Calculated properties

rev-vdW-DF2 run on H_S in free-standing monolayer 2H-MoS2 finished: most stable charge with Fermi level in mid gap = 0.00 e